Calculated properties

ordered In₀.₂Ga₀.₈P (R3m, rhombohedral), at 1 GPa | PBEsol | mh* (harmonic average over directions): 0.256 m₀
rock-salt MgO | WC | mh* (harmonic average over directions): 0.857 m₀
paraelectric LiNbO₃, at 16 GPa | PBE (remark: doubtful) | mh* (harmonic average over directions): 0.789 m₀
LaBiSc2O6 (P-3m1), on the lattice of LaYSc2O6 | PBEsol | mh* (harmonic average over directions): 1.477 m₀
ScInAlN₃ (Imm2, orthorhombic), +0.8% uniaxial strain along [001] | AM05 | mh* (harmonic average over directions): 0.495 m₀
ordered InSe₀.₅S₀.₅ (P-6m2, hexagonal) | r2SCAN+D4 | mh* (harmonic average over directions): 0.293 m₀ | shear modulus (VRH average): 15.03 GPa | Young's modulus (Voigt–Reuss–Hill average): 38.05 GPa | elastic tensor component C11: 74.21 GPa | elastic tensor component C12: 24.70 GPa
Hf3SnO8 (Pmm2) | SCAN | mh* (harmonic average over directions): 1.449 m₀
SbNbC₂, sheet, -1.2% uniaxial strain in its plane, at right angles to a shortest lattice vector | GLLB-SC | mh* (harmonic average over directions): 0.730 m₀
InGa₂P₃ (R3, rhombohedral) | PBE | mh* (harmonic average over directions): 0.200 m₀
Sc₂SnSiO₇ (Cm, monoclinic) | PBE | mh* (harmonic average over directions): 2.124 m₀
YScSi₂O₇ (C2, monoclinic) | r2SCAN | mh* (harmonic average over directions): 2.424 m₀
Au2BiGaO4 (P-3m1) | r2SCAN | mh* (harmonic average over directions): 0.511 m₀
GaAlO₃ (R3, rhombohedral) | GLLB-SC (remark: doubtful) | mh* (harmonic average over directions): 2.527 m₀
GaAl₅PAs₅ (Cm, monoclinic) | LDA | mh* (harmonic average over directions): 0.215 m₀
Ge3Hf3N8 (Pm) | PBE+rVV10L (remark: doubtful) | mh* (harmonic average over directions): 1.361 m₀
Cd3SeTe2 (I-4m2), -2.4% uniaxial strain along [100] | PBEsol | mh* (harmonic average over directions): 0.112 m₀ | E(ε) − E(0): 2.620 meV per atom | uniaxial stress (tension positive): -1.024 GPa